DFT results

r²SCAN+rVV10 gives a free-standing (101) film of 8 cation layers cut from polar orthorhombic (Pca21) HfO2 (polar axis c, with 4 H2O taken up on each face per 36 Å² cell) (remark: not checked against measurements; it may have no barrier to the lower form; only metastable) a change from the bulk in the spacing between cation layers 1 and 2 (counted from the polarization's positive face) of -7.6 %, a change from the bulk in the spacing between cation layers 2 and 3 (counted from the polarization's positive face) of 2.6 %, a change from the bulk in the spacing between cation layers 3 and 4 (counted from the polarization's positive face) of 1.5 %, a change from the bulk in the spacing between cation layers 4 and 5 (counted from the polarization's positive face) of 1.2 %, a change from the bulk in the spacing between cation layers 5 and 6 (counted from the polarization's positive face) of 1.6 % and a change from the bulk in the spacing between cation layers 6 and 7 (counted from the polarization's positive face) of 0.7 %.
r²SCAN+rVV10 predicts that a free-standing ZrO2 slab (parent phase: monoclinic P21/c, orientation: (111), cation layers: 8) (in-plane lattice relaxed, with areas as cut, bare) (remark: this method missed its lab check) has a change from the bulk in the spacing between cation layers 1 and 2 (counted from the surface, mean of both faces) of 0.4 %, a change from the bulk in the spacing between cation layers 2 and 3 (counted from the surface, mean of both faces) of 0.9 %, a change from the bulk in the spacing between cation layers 3 and 4 (counted from the surface, mean of both faces) of 0.9 % and a change from the bulk in the spacing between cation layers 4 and 5 (counted from the surface, mean of both faces) of 0.8 %.
r²SCAN+rVV10 predicts that an antipolar Pbca Hf0.5Zr0.5O2 (100) slab in vacuum (6 cation layers) (indexed on a 10.0 × 5.2 × 5.1 Å cell, Hf and Zr in alternate planes, at +3% biaxial strain, bare) (remark: this method missed its lab check) has a change from the bulk in the spacing between cation layers 1 and 2 (counted from the surface, mean of both faces) of -2.3 %, a change from the bulk in the spacing between cation layers 2 and 3 (counted from the surface, mean of both faces) of 0.1 % and a change from the bulk in the spacing between cation layers 3 and 4 (counted from the surface, mean of both faces) of -0.3 %.